Calculated properties

Crystal; System; Functional; Remark; Frozen-atom removal energy (to take neutral GeH2 far away with every atom frozen) [eV]
dimerized Si0.5Ge0.5(100) (2×1) precovered with one H per dimer atom and loaded with an additional 2.4 HCl per nm²; recoil ejection of GeH2 from the surface, recoil group: whole GeH2, direction: outward normal, Ge-Si bonds to surface: 2, depth of group's Ge below highest atom: 3.18 Å, cell: 1.22 nm², temperature: 0 K; PBEsol on r2SCAN geometries; not checked against measurements; 4.61